Relaxed structures from a DFT study of C on P's site at the P core of the 30° Shockley partial in GaP (F-43m)

They can include metastable forms and reference structures, such as a clean host or a free molecule. Learned potentials proposed many of the starting structures, and made any amorphous part.

The defect in the dipole's cell (CGa288P287, charge -3), relaxed in r2SCAN:
576
Lattice="20.6184 -18.908 0.9328 19.5518 18.908 -0.8187 0 0 15.4207" pbc="T T T"
P 12.016 9.04 -0.343
Ga 27.627 9.848 -0.277
P 16.529 5.888 -0.177
Ga 25.441 6.683 -0.198
P 18.74 9.031 -0.157
P 25.416 9.037 -0.201
Ga 14.258 9.819 -0.225
Ga 20.969 9.819 -0.151
P 14.285 12.187 -0.199
Ga 16.581 3.527 -0.117
Ga 23.284 3.534 -0.095
P 23.225 5.892 -0.147
Ga 18.758 6.671 -0.146
P 20.975 12.176 -0.115
Ga 16.528 12.968 -0.126
Ga 23.201 12.97 -0.141
P 23.216 15.321 -0.061
P 16.588 15.33 -0.043
Ga 18.831 16.131 -0.017
P 12.449 -0.467 0.102
Ga 25.824 -2.748 0.228
Ga 12.488 -2.817 0.268
P 28.169 -6.672 0.391
Ga 10.317 -6.028 0.417
P 10.34 -3.727 0.414
P 30.426 -3.448 0.388
Ga 30.408 -5.837 0.481
P 8.076 -6.727 0.573
Ga 5.875 -2.777 0.705
Ga 32.695 -2.699 0.826
P 5.961 -0.42 0.851
Ga 3.814 0.402 0.93
P 39.616 -0.408 1.056
Ga 37.426 0.398 1.116
P 32.869 -0.352 1.227
P 4.08 2.758 1.172
Ga 6.378 3.474 1.257
P 6.401 5.862 1.339
P 9.234 -0.618 1.362
Ga 33.166 3.609 1.44
P 33.201 5.957 1.475
Ga 8.646 6.647 1.512
P 10.99 2.677 1.63
P 30.952 2.89 1.607
Ga 28.76 6.738 1.607
P 28.748 9.078 1.627
Ga 10.894 9.853 1.559
Ga 13.204 3.51 1.734
P 13.163 5.883 1.658
P 26.56 5.905 1.721
Ga 15.395 6.67 1.737
P 15.386 9.037 1.716
Ga 24.308 9.827 1.736
P 17.725 2.745 1.833
P 24.404 2.748 1.838
Ga 19.943 3.53 1.844
Ga 26.612 3.545 1.775
P 19.886 5.89 1.789
Ga 22.108 6.677 1.781
P 22.085 9.034 1.772
Ga 17.621 9.819 1.769
P 17.637 12.181 1.803
P 24.309 12.179 1.767
Ga 19.871 12.971 1.822
P 28.885 -0.389 1.881
Ga 24.529 0.389 1.936
P 19.912 15.33 1.903
Ga 22.142 16.134 1.886
P 15.677 -0.407 1.98
P 22.319 -0.404 1.972
Ga 11.283 0.321 1.955
Ga 17.868 0.387 1.966
P 18.01 -16.141 2.122
Ga 20.24 -15.347 2.095
P 20.232 -3.545 2.104
Ga 15.784 -2.764 2.112
Ga 22.454 -2.762 2.108
P 20.299 -12.984 2.168
Ga 15.867 -12.179 2.22
Ga 22.537 -12.204 2.184
P 15.869 -9.824 2.241
P 22.553 -9.838 2.207
Ga 18.09 -9.043 2.201
P 18.068 -6.686 2.183
P 24.78 -6.697 2.224
Ga 13.623 -5.928 2.242
Ga 20.289 -5.904 2.17
P 13.597 -3.58 2.195
P 26.972 -3.537 2.199
Ga 29.204 -2.709 2.238
Ga 30.939 0.631 2.24
Ga 11.43 -9.083 2.344
Ga 24.793 -9.065 2.258
P 11.424 -6.752 2.343
Ga 27.015 -5.901 2.292
Ga 9.224 -2.84 2.271
P 29.281 -9.871 2.397
P 31.533 -6.669 2.443
Ga 6.977 -5.925 2.519
P 6.995 -3.586 2.577
Ga 33.786 -5.913 2.652
P 33.838 -3.548 2.735
Ga 7.302 0.282 2.709
Ga 36.105 -2.777 2.828
P 2.702 -0.407 2.836
Ga 0.523 0.4 2.903
P 36.333 -0.417 3.031
Ga 34.144 0.366 3.128
P 7.534 2.65 3.178
P 34.248 2.758 3.327
Ga 32.098 6.737 3.424
Ga 9.8 3.416 3.5
Ga 29.886 3.704 3.547
P 9.782 5.823 3.463
P 29.859 6.026 3.538
P 12.017 9.041 3.512
Ga 12.013 6.656 3.561
Ga 14.258 9.826 3.632
Ga 27.636 9.851 3.573
P 14.364 2.739 3.697
P 27.726 2.762 3.696
Ga 16.584 3.528 3.742
P 16.533 5.891 3.679
P 23.229 5.893 3.708
Ga 18.761 6.673 3.711
Ga 25.446 6.69 3.655
P 18.744 9.034 3.698
P 25.42 9.044 3.652
Ga 20.972 9.823 3.704
P 14.28 12.196 3.66
P 20.983 12.181 3.737
Ga 16.524 12.972 3.734
Ga 23.21 12.979 3.709
Ga 27.798 0.378 3.825
P 21.07 2.744 3.784
Ga 23.283 3.534 3.76
P 16.577 15.333 3.825
P 23.251 15.333 3.777
Ga 18.82 16.132 3.847
P 12.334 -0.423 3.944
P 18.99 -0.4 3.908
P 25.602 -0.404 3.903
Ga 14.519 0.378 3.874
Ga 21.195 0.386 3.89
P 21.338 -16.141 4.015
Ga 23.592 -15.356 4.035
Ga 19.106 -2.758 4.022
Ga 16.906 -15.347 4.068
P 16.963 -12.981 4.134
P 23.649 -12.989 4.112
Ga 19.189 -12.196 4.104
P 19.201 -9.833 4.128
Ga 21.431 -9.053 4.13
P 21.411 -6.69 4.109
Ga 16.948 -5.901 4.111
Ga 23.643 -5.912 4.136
P 23.586 -3.551 4.061
P 16.898 -3.544 4.051
Ga 12.448 -2.779 4.095
Ga 25.814 -2.755 4.093
Ga 25.906 -12.237 4.188
P 25.924 -9.855 4.196
Ga 14.758 -9.042 4.181
P 14.736 -6.693 4.17
P 28.172 -6.672 4.245
P 10.268 -3.601 4.234
P 30.44 -3.445 4.239
P 12.543 -9.831 4.264
Ga 28.164 -9.057 4.299
Ga 10.3 -5.936 4.257
Ga 30.413 -5.837 4.334
P 8.079 -6.716 4.421
Ga 5.924 -2.748 4.539
Ga 32.732 -2.732 4.67
P 6.058 -0.397 4.664
Ga 3.876 0.38 4.745
Ga 31.008 0.629 4.723
P 39.582 -0.407 4.935
Ga 37.386 0.396 5.003
P 4.092 2.747 5.015
P 33.057 -0.41 5.076
Ga 6.387 3.457 5.103
P 6.408 5.853 5.184
Ga 33.186 3.618 5.278
P 33.207 5.966 5.334
P 30.988 2.876 5.425
Ga 8.654 6.636 5.357
Ga 10.895 9.853 5.415
P 9.079 -0.554 5.476
P 10.982 2.677 5.501
P 13.162 5.883 5.515
Ga 28.755 6.753 5.489
P 28.744 9.093 5.493
Ga 13.195 3.509 5.593
Ga 26.603 3.552 5.612
P 19.887 5.89 5.645
P 26.556 5.912 5.578
Ga 15.394 6.671 5.591
Ga 22.109 6.677 5.635
P 15.388 9.038 5.57
P 22.085 9.034 5.627
Ga 17.624 9.819 5.623
Ga 24.307 9.828 5.59
P 24.305 12.179 5.621
P 29.062 -0.339 5.727
P 17.723 2.747 5.692
P 24.396 2.75 5.695
Ga 19.942 3.529 5.702
P 17.644 12.181 5.656
Ga 19.878 12.972 5.674
Ga 22.166 16.136 5.728
P 15.646 -0.398 5.831
P 22.293 -0.406 5.844
Ga 17.848 0.388 5.816
Ga 24.495 0.39 5.816
P 19.931 15.331 5.751
Ga 11.16 0.314 5.866
P 18.001 -16.142 5.981
Ga 20.234 -15.349 5.952
P 20.299 -12.984 6.023
Ga 22.536 -12.202 6.039
P 18.063 -6.682 6.045
Ga 20.285 -5.903 6.03
P 13.559 -3.548 6.037
P 20.225 -3.544 5.967
Ga 15.758 -2.754 5.964
Ga 22.446 -2.763 5.969
Ga 15.871 -12.173 6.077
P 15.869 -9.819 6.104
P 22.556 -9.836 6.061
Ga 24.797 -9.061 6.109
Ga 18.089 -9.04 6.061
P 24.789 -6.691 6.077
Ga 13.606 -5.899 6.094
Ga 27.026 -5.89 6.145
P 26.995 -3.52 6.051
Ga 29.233 -2.677 6.087
P 29.284 -9.878 6.249
Ga 11.418 -9.046 6.197
P 11.4 -6.705 6.187
Ga 9.177 -2.753 6.185
P 31.532 -6.668 6.3
Ga 6.97 -5.922 6.37
P 6.98 -3.588 6.436
Ga 33.783 -5.91 6.517
P 33.828 -3.544 6.615
Ga 36.093 -2.766 6.697
P 2.745 -0.405 6.669
Ga 7.304 0.309 6.692
Ga 0.56 0.396 6.742
P 36.273 -0.401 6.93
Ga 34.064 0.423 7.049
P 7.512 2.684 7.058
P 34.239 2.789 7.191
P 9.78 5.83 7.321
Ga 32.088 6.747 7.279
Ga 9.784 3.426 7.362
Ga 29.893 3.604 7.382
P 29.874 5.961 7.385
Ga 12.011 6.658 7.417
P 12.019 9.043 7.368
Ga 27.627 9.868 7.43
P 27.709 2.779 7.541
P 16.53 5.893 7.535
Ga 25.441 6.689 7.513
P 25.418 9.044 7.508
Ga 14.261 9.822 7.487
P 14.289 12.191 7.513
Ga 27.875 0.425 7.617
P 14.355 2.74 7.557
P 21.065 2.743 7.644
Ga 16.575 3.529 7.6
Ga 23.281 3.535 7.618
P 23.224 5.894 7.565
Ga 18.759 6.673 7.566
P 18.743 9.035 7.554
Ga 20.972 9.823 7.56
P 20.982 12.182 7.593
Ga 16.533 12.971 7.586
Ga 23.21 12.979 7.564
P 23.248 15.334 7.637
P 25.662 -0.392 7.728
Ga 14.507 0.378 7.747
P 16.598 15.332 7.671
Ga 18.846 16.132 7.698
P 12.325 -0.407 7.827
P 18.949 -0.398 7.775
Ga 21.163 0.383 7.755
P 21.347 -16.142 7.863
Ga 23.6 -15.358 7.877
Ga 16.91 -15.345 7.929
P 16.87 -3.536 7.909
P 23.597 -3.547 7.911
Ga 19.085 -2.756 7.879
Ga 25.825 -2.747 7.939
P 16.967 -12.981 7.99
P 23.654 -12.991 7.962
Ga 19.193 -12.197 7.96
Ga 25.909 -12.235 8.031
P 25.925 -9.855 8.047
P 19.206 -9.834 7.982
Ga 21.436 -9.053 7.986
Ga 14.744 -9.03 8.037
P 14.713 -6.675 8.027
P 21.418 -6.69 7.962
Ga 16.931 -5.893 7.969
Ga 23.65 -5.911 7.988
Ga 12.43 -2.759 7.964
P 12.523 -9.805 8.124
P 28.171 -6.677 8.1
Ga 10.292 -5.913 8.127
P 10.253 -3.587 8.115
P 30.427 -3.45 8.098
Ga 28.166 -9.062 8.151
Ga 30.41 -5.839 8.192
P 8.073 -6.704 8.277
Ga 5.921 -2.759 8.403
Ga 32.696 -2.701 8.537
P 6.029 -0.401 8.569
Ga 3.858 0.388 8.614
P 39.645 -0.408 8.788
Ga 37.447 0.394 8.839
P 32.869 -0.353 8.939
P 4.082 2.755 8.871
Ga 6.364 3.5 8.956
P 6.399 5.88 9.043
Ga 33.167 3.609 9.149
P 33.203 5.958 9.182
Ga 8.652 6.64 9.216
P 30.954 2.891 9.317
Ga 28.76 6.753 9.318
P 28.742 9.098 9.338
Ga 10.896 9.852 9.271
P 10.969 2.678 9.365
P 13.157 5.883 9.372
P 26.561 5.913 9.432
Ga 15.39 6.669 9.448
P 15.387 9.037 9.428
Ga 24.304 9.827 9.446
P 9.078 -0.541 9.463
P 24.405 2.751 9.548
Ga 13.181 3.509 9.45
Ga 26.613 3.55 9.485
P 19.88 5.886 9.502
Ga 22.104 6.675 9.493
P 22.082 9.032 9.484
Ga 17.623 9.821 9.479
P 17.645 12.184 9.515
P 24.302 12.177 9.478
Ga 19.881 12.976 9.533
P 28.886 -0.39 9.589
Ga 24.529 0.391 9.644
P 17.708 2.744 9.551
Ga 19.931 3.526 9.559
P 19.939 15.336 9.614
Ga 22.18 16.139 9.595
P 15.584 -0.393 9.731
P 22.319 -0.405 9.679
Ga 17.803 0.384 9.692
P 18.018 -16.143 9.833
Ga 20.249 -15.352 9.806
P 20.23 -3.545 9.812
Ga 22.452 -2.763 9.817
Ga 15.734 -2.748 9.831
Ga 11.161 0.32 9.771
P 20.306 -12.988 9.878
Ga 15.868 -12.177 9.929
Ga 22.543 -12.208 9.894
P 15.869 -9.822 9.948
P 22.557 -9.842 9.916
Ga 18.09 -9.042 9.91
P 18.066 -6.685 9.89
P 24.783 -6.7 9.932
Ga 20.288 -5.904 9.879
P 13.529 -3.531 9.914
P 26.973 -3.538 9.907
Ga 29.204 -2.709 9.948
Ga 30.94 0.632 9.948
Ga 24.797 -9.069 9.964
Ga 13.587 -5.882 9.96
Ga 27.017 -5.903 10
P 29.284 -9.875 10.106
Ga 11.404 -9.006 10.067
P 11.368 -6.649 10.085
Ga 9.173 -2.747 10.082
P 31.535 -6.67 10.154
Ga 6.967 -5.93 10.228
P 6.983 -3.6 10.294
Ga 33.787 -5.913 10.363
P 33.841 -3.549 10.446
Ga 36.109 -2.778 10.539
Ga 7.267 0.351 10.536
P 2.798 -0.402 10.575
Ga 0.59 0.392 10.63
P 36.336 -0.419 10.743
Ga 34.146 0.364 10.837
P 7.482 2.71 10.904
P 34.252 2.755 11.033
Ga 32.095 6.744 11.122
Ga 9.761 3.413 11.224
P 9.772 5.822 11.182
P 29.858 6.029 11.245
P 12.015 9.036 11.226
Ga 29.887 3.706 11.254
Ga 12.004 6.647 11.276
Ga 14.255 9.821 11.344
Ga 27.636 9.862 11.289
P 14.329 2.726 11.417
P 27.727 2.763 11.404
P 16.52 5.881 11.392
P 23.23 5.895 11.418
Ga 18.751 6.668 11.423
Ga 25.447 6.695 11.366
P 18.741 9.03 11.409
P 25.421 9.05 11.364
Ga 20.971 9.822 11.416
P 14.281 12.193 11.371
Ga 16.526 12.97 11.444
Ga 23.217 12.98 11.425
Ga 27.8 0.379 11.532
P 21.07 2.744 11.493
Ga 16.559 3.516 11.46
Ga 23.283 3.535 11.469
P 20.987 12.182 11.45
P 16.583 15.333 11.534
P 23.267 15.337 11.502
P 18.986 -0.402 11.603
P 25.605 -0.404 11.609
Ga 21.193 0.385 11.592
Ga 18.829 16.131 11.553
P 21.353 -16.144 11.727
Ga 23.605 -15.363 11.742
P 16.887 -3.545 11.748
Ga 19.098 -2.76 11.726
Ga 14.396 0.366 11.661
Ga 16.911 -15.349 11.776
P 16.968 -12.984 11.84
P 23.656 -12.994 11.825
Ga 19.193 -12.199 11.811
P 19.205 -9.836 11.834
Ga 21.434 -9.055 11.838
P 21.414 -6.693 11.815
Ga 16.943 -5.9 11.814
Ga 23.646 -5.916 11.843
P 23.589 -3.554 11.767
Ga 25.816 -2.756 11.8
Ga 12.392 -2.736 11.844
P 12.16 -0.396 11.827
Ga 25.907 -12.23 11.899
P 25.924 -9.851 11.908
Ga 14.755 -9.036 11.883
P 14.729 -6.686 11.864
P 30.44 -3.445 11.948
P 12.539 -9.821 11.954
Ga 28.166 -9.056 12.007
P 28.173 -6.672 11.954
Ga 10.251 -5.822 12.041
Ga 30.414 -5.836 12.044
P 8.068 -6.701 12.143
P 10.179 -3.452 12.099
Ga 5.955 -2.779 12.271
Ga 32.731 -2.732 12.378
Ga 31.005 0.629 12.429
P 6.194 -0.429 12.48
Ga 3.976 0.381 12.521
P 39.597 -0.407 12.639
Ga 37.396 0.397 12.709
P 4.103 2.753 12.737
P 33.053 -0.41 12.782
Ga 6.378 3.495 12.838
P 6.403 5.877 12.909
Ga 33.187 3.614 12.98
P 33.209 5.961 13.028
P 30.988 2.875 13.132
Ga 8.65 6.651 13.07
Ga 10.895 9.856 13.125
P 10.887 2.581 13.241
P 13.13 5.836 13.23
Ga 28.755 6.749 13.198
P 28.744 9.087 13.202
Ga 13.131 3.441 13.309
Ga 26.605 3.55 13.32
P 26.556 5.91 13.287
Ga 15.37 6.644 13.302
Ga 22.11 6.678 13.345
P 15.376 9.018 13.28
P 22.087 9.037 13.338
Ga 17.614 9.808 13.333
Ga 24.31 9.833 13.303
P 24.313 12.187 13.341
P 29.061 -0.339 13.435
P 17.724 2.744 13.398
P 24.398 2.749 13.402
Ga 19.943 3.529 13.41
P 19.887 5.89 13.354
P 17.639 12.172 13.366
Ga 19.874 12.967 13.385
Ga 22.162 16.133 13.443
P 15.672 -0.411 13.523
P 22.3 -0.408 13.542
Ga 17.865 0.385 13.513
Ga 24.5 0.388 13.521
P 19.926 15.328 13.462
P 18.006 -16.141 13.69
Ga 20.24 -15.35 13.662
P 20.301 -12.985 13.733
Ga 22.539 -12.203 13.749
P 18.067 -6.686 13.744
Ga 20.288 -5.906 13.734
P 13.569 -3.566 13.733
P 20.229 -3.547 13.666
Ga 15.765 -2.767 13.671
Ga 22.449 -2.765 13.673
Ga 15.873 -12.176 13.779
P 15.872 -9.823 13.801
P 22.556 -9.837 13.771
Ga 24.797 -9.061 13.822
Ga 18.092 -9.043 13.764
P 24.788 -6.691 13.788
Ga 13.614 -5.913 13.799
P 26.994 -3.52 13.76
Ga 29.232 -2.677 13.796
Ga 11.422 -9.065 13.892
P 11.41 -6.728 13.88
Ga 27.026 -5.89 13.855
Ga 10.851 0.202 13.899
P 29.282 -9.869 13.961
P 31.531 -6.667 14.011
Ga 6.983 -5.915 14.096
Ga 33.782 -5.91 14.226
P 6.994 -3.575 14.192
Ga 9.156 -2.592 14.179
P 33.826 -3.544 14.323
Ga 36.09 -2.765 14.402
P 2.753 -0.406 14.385
Ga 0.563 0.399 14.448
Ga 7.376 0.237 14.489
P 36.265 -0.4 14.628
Ga 34.058 0.425 14.753
P 7.504 2.656 14.767
C 9.16 -0.637 14.857
P 34.236 2.791 14.899
P 9.771 5.845 15.037
Ga 32.095 6.724 14.978
Ga 9.756 3.455 15.072
Ga 29.892 3.597 15.091
P 29.875 5.953 15.092
Ga 12.008 6.654 15.127
Ga 27.874 0.422 15.328
P 14.361 2.729 15.259
P 21.071 2.743 15.349
P 27.707 2.775 15.25
P 25.661 -0.393 15.438
Ga 14.59 0.379 15.438
P 18.98 -0.402 15.466
Ga 21.184 0.383 15.456
P 21.347 -16.141 15.577
Ga 23.599 -15.358 15.596
Ga 16.908 -15.343 15.636
P 16.894 -3.55 15.606
P 23.595 -3.547 15.621
Ga 19.102 -2.76 15.582
P 16.964 -12.979 15.697
P 23.652 -12.991 15.676
Ga 19.191 -12.196 15.668
P 19.204 -9.833 15.691
Ga 21.434 -9.052 15.695
Ga 14.754 -9.049 15.739
P 14.733 -6.698 15.723
P 21.416 -6.689 15.671
Ga 16.946 -5.906 15.671
Ga 23.649 -5.91 15.698
Ga 25.905 -12.23 15.756
P 25.922 -9.851 15.765
P 12.536 -9.837 15.811
Ga 28.163 -9.056 15.864
